DFT results

crystal & space group & functional & remark & largest atomic moment [μB] & magnetisation [T] & size of the spin polarisation at Fermi level [%] & lead of parallel spins over the best other order [meV per magnetic atom] \\
\hline
Ba2NdMoO6 & I4/m & DFT-PBE & 4f moments left out & 0.15 & 0.02 & 13 & 1 \\